First-principles data

Q: What does PBEsol give for BaPbTi3O8 (Cm)?
A: The conduction-band effective mass is 2.12 m₀.

Q: What does v2-sregTM give for InSbS3 (C2/m)?
A: The conduction-band effective mass is 0.46 m₀.

Task: estimate the r2SCAN result for RbCdAlBr6 (P312).
Answer: conduction-band effective mass 0.41 m₀

Task: estimate the PBEsol result for H4CrO2Br2 (C2/m).
Answer: conduction-band effective mass 1.36 m₀

Task: estimate the PBEsol result for Cs3NbO2S2 (Imm2).
Answer: conduction-band effective mass 0.61 m₀

Task: estimate the HLE17 result for CaPbWO6 (P312).
Answer: conduction-band effective mass 0.68 m₀

Task: estimate the GFN1-xTB (tight binding) result for SnSi4C5 (Imm2) (remark: doubtful).
Answer: conduction-band effective mass 0.44 m₀

Task: estimate the r2SCAN+D3(BJ) result for Ta2AsPO10 (P-4m2).
Answer: conduction-band effective mass 0.85 m₀